DFT results

PBEsol gives the copper impurity atom on the (111) facet of Pt in Fm-3m (unreconstructed, with the B step (close-packed, with a triangular microfacet), on the vicinal (332) surface with terraces 12.8 Å wide, one Cu per 8.3 Å of step, with Cu in place of a step-edge Pt atom) (remark: converged only to about 0.04 eV) a change in work function (Φ − Φ_clean) of -0.07 eV.